clean TiN(100), H2O adsorbed on a full inhibitor layer of butylphosphonic acid (bound by BuPO3H2 → PC4H10O3* + ½ H2; 5.6 per nm²), slab cell with a surface area of 1.78 nm² / r²SCAN+rVV10 (remark: its electronic state is in doubt) / change in the cell's dipole moment on adsorption (positive if its positive end points outward) 0.19 e Å / change in work function on adsorption -0.19 eV / zero-point correction to the adsorption energy 0.03 eV / harmonic entropy of adsorption (250 °C, 1 bar) -89 J/(mol K)
bare Cu(111) slab, bis(acetylacetonato)dicarbonylruthenium adsorbed on a full inhibitor layer of butanethiol (bound by BuSH → C4H9S* + ½ H2; 6.1 per nm²), less one molecule per cell,, slab cell with a surface area of 1.48 nm² / transition-state theory on rev-vdW-DF2//r²SCAN+rVV10 (remark: not checked against measurements; with estimated vibrations) / Arrhenius activation energy of molecular desorption (250 °C) 0.68 eV / log10 of the rate constant of molecular desorption in s⁻¹ (150 °C) 10.6 / log10 of the rate constant of molecular desorption in s⁻¹ (250 °C) 12.2
amorphous HfO2 with 6.7 OH per nm², reaction O-[C3H9Si]* + ZrCp(NMe2)3 → O-Zr(C5H5)(NMe2)2* + [C3H9Si]NMe2 (ZrCp(NMe2)3 = (cyclopentadienyl)tris(dimethylamido)zirconium) at a full inhibitor layer of (dimethylamino)trimethylsilane (bound by SiMe3(NMe2) + H* → SiC3H9* + C2H7N; 2.5 per nm²), 1.19 nm² cell, gas at 10 Pa / transition-state theory on optB88-vdW//r²SCAN+rVV10 (remark: not checked against measurements; a higher saddle may lie on the way; from a constrained structure, not a true saddle; one patch of a glass that a learned potential made; with estimated vibrations) / log10 of the rate constant of the reaction from the adsorbed state in s⁻¹ (250 °C) -17.8
amorphous SiO₂ with 4.1×10¹⁴ OH/cm², reaction Mo(MeCp)(CO)2(NO) → Mo(MeCp)(CO)(NO)* + CO (Mo(MeCp)(CO)2(NO) = dicarbonyl(methylcyclopentadienyl)(nitrosyl)molybdenum) at a full inhibitor layer of (dimethylamino)trimethylsilane (bound by SiMe3(NMe2) + H* → SiC3H9* + C2H7N; 2.8 per nm²), less one molecule per cell,, 1.45 nm² supercell, gas pressure 10 Pa / transition-state theory on HSE06-D3(BJ)//r²SCAN+rVV10 (remark: not checked against measurements; an unconfirmed saddle; one patch of a glass that a learned potential made; the slab has a lower form; with estimated vibrations) / log10 of the net rate per site in s⁻¹, ignoring competing reactions (150 °C) -15.2 / log10 of the net rate per site in s⁻¹, ignoring competing reactions (250 °C) -12.7 / log10 of the net rate per site in s⁻¹, ignoring competing reactions (350 °C) -11.0